PET-OMat-S (machine-learned potential) gives hafnium titanate (P2₁, #4) ((001) biaxial strain, ε = -1.6%) an average volume per atom of 10.6 Å³ per atom.